[HSE06] wurtzite AlN (No. 186), C_N-Ti_Al, charge +1, spin 1/2, about C3v symmetry, nucleus: Al with 4 N at 1.89 to 1.90 Å, 4.32 Å from the atom with the most spin, mean of 6 alike (remark: the isotropic part lacks core polarization): smallest-magnitude principal value of the ²⁷Al hyperfine tensor = -0.63 MHz, ²⁷Al principal hyperfine constant A_ii (middle in magnitude) = 0.83 MHz, largest-magnitude principal value of the ²⁷Al hyperfine tensor = -0.88 MHz